First-principles data

compound	case	functional	remark	total energy relative to the wurtzite-structure film [meV per formula unit]
layered hexagonal AlN co-doped with 8.33 cat% Mg and 8.33 cat% Zr, held flat	epitaxial constraint: wurtzite-phase (0001), biaxial strain +2%, single quasirandom configuration, Al40Mg4Zr4N48	DFT (PBEsol)	not checked against measurements	162.4